DFT results

crystal & space group & functional & result \\
\hline
Ba$_3$Ni$_2$Sb$_4$ & No. 12 & r2SCAN+rVV10 & first-neighbor distance r(Ni–Sb) 2.53 angstrom; first-neighbor distance r(Ba–Sb) 3.39 angstrom \\
Li$_2$PbPuS$_4$ & No. 10 & r2SCAN meta-GGA & first-neighbor distance r(Pu–S) 2.65 angstrom; first-neighbor distance r(Li–S) 2.68 angstrom; first-neighbor distance r(Pb–S) 2.90 angstrom \\
Lu(OH)3 & R-3 & r2SCAN meta-GGA & first-neighbor distance r(O–H) 0.98 angstrom; first-neighbor distance r(Lu–O) 2.22 angstrom \\
YScAgZn & No. 216 & r2SCAN meta-GGA & first-neighbor distance r(Sc–Ag) 3.03 angstrom; first-neighbor distance r(Y–Ag) 3.03 angstrom; first-neighbor distance r(Y–Zn) 3.03 angstrom \\
RbTlHg$_2$F$_8$ & No. 10 & r2SCAN meta-GGA & first-neighbor distance r(Hg–F) 2.03 angstrom; first-neighbor distance r(Tl–F) 2.11 angstrom; first-neighbor distance r(Rb–F) 2.71 angstrom \\
Rb$_2$KAlF$_6$ & No. 225 & r2SCAN meta-GGA & first-neighbor distance r(Al–F) 1.82 angstrom; first-neighbor distance r(K–F) 2.51 angstrom; first-neighbor distance r(Rb–F) 3.08 angstrom \\
BeB12C2 & R-3m & r2SCAN meta-GGA & first-neighbor distance r(B–C) 1.56 angstrom; first-neighbor distance r(Be–C) 1.66 angstrom; minimum B–B interatomic distance 1.73 angstrom \\
Ba5PdAg2O & Cmc21 & r2SCAN meta-GGA & first-neighbor distance r(Ba–O) 2.40 angstrom; first-neighbor distance r(Ba–Pd) 3.10 angstrom; first-neighbor distance r(Ba–Ag) 3.44 angstrom \\
Mg$_2$SnI$_6$ & No. 12 & r2SCAN+rVV10 & first-neighbor distance r(Mg–I) 2.92 angstrom; first-neighbor distance r(Sn–I) 3.15 angstrom \\
KTaMoO6 & P3 & r2SCAN meta-GGA & first-neighbor distance r(Mo–O) 1.82 angstrom; first-neighbor distance r(Ta–O) 1.88 angstrom; first-neighbor distance r(K–O) 2.74 angstrom \\
(BCl$_3$)(BI$_2$Cl) & No. 6 & r2SCAN+rVV10 & first-neighbor distance r(B–Cl) 1.74 angstrom; first-neighbor distance r(B–I) 2.12 angstrom \\
Sr4CdF10 & I4/m & r2SCAN meta-GGA & first-neighbor distance r(Cd–F) 2.39 angstrom; first-neighbor distance r(Sr–F) 2.48 angstrom \\
FePd$_5$Zn$_2$ & No. 55 & r2SCAN meta-GGA & first-neighbor distance r(Fe–Pd) 2.49 angstrom; first-neighbor distance r(Pd–Zn) 2.60 angstrom \\
K$_2$MgNpSe$_4$ & No. 10 & r2SCAN+rVV10 & first-neighbor distance r(Np–Se) 2.79 angstrom; first-neighbor distance r(Mg–Se) 2.81 angstrom; first-neighbor distance r(K–Se) 3.24 angstrom \\
Ca$_3$Pt$_4$Al$_4$ & No. 217 & r2SCAN meta-GGA & first-neighbor distance r(Pt–Al) 2.43 angstrom; first-neighbor distance r(Ca–Pt) 3.15 angstrom \\
Co3CrN4 & I-42m & r2SCAN meta-GGA & first-neighbor distance r(Cr–N) 1.80 angstrom; first-neighbor distance r(Co–N) 1.88 angstrom \\
Ba$_6$Sb$_2$AsSe & No. 14 & r2SCAN+rVV10 & first-neighbor distance r(Ba–As) 3.16 angstrom; first-neighbor distance r(Ba–Se) 3.21 angstrom; first-neighbor distance r(Ba–Sb) 3.50 angstrom \\
UAg$_{2}$K$_{2}$S$_{4}$ & C2/m, no. 12 & r2SCAN meta-GGA & first-neighbor distance r(Ag–S) 2.51 angstrom; first-neighbor distance r(U–S) 2.76 angstrom; first-neighbor distance r(K–S) 3.10 angstrom \\
K2SrThS4 & P2/m & r2SCAN+rVV10 & first-neighbor distance r(Th–S) 2.76 angstrom; first-neighbor distance r(Sr–S) 2.97 angstrom; first-neighbor distance r(K–S) 3.14 angstrom \\
cubic ZnZrF$_6$ & - & r2SCAN meta-GGA & first-neighbor distance r(Zr–F) 2.01 angstrom; first-neighbor distance r(Zn–F) 2.02 angstrom \\
MnCrTe$_3$ & No. 148 & r2SCAN+rVV10 & first-neighbor distance r(Cr–Te) 2.73 angstrom; first-neighbor distance r(Mn–Te) 2.76 angstrom \\
Ba$_2$Rh$_2$Cu & No. 71 & r2SCAN meta-GGA & first-neighbor distance r(Rh–Cu) 2.54 angstrom; first-neighbor distance r(Ba–Rh) 3.21 angstrom \\
NiCuAl & No. 62 & r2SCAN meta-GGA & first-neighbor distance r(Ni–Al) 2.46 angstrom; minimum Cu–Cu interatomic distance 2.47 angstrom \\
Ag$_5$Zn & No. 155 & r2SCAN meta-GGA & minimum Ag–Ag interatomic distance 2.85 angstrom; first-neighbor distance r(Ag–Zn) 2.87 angstrom \\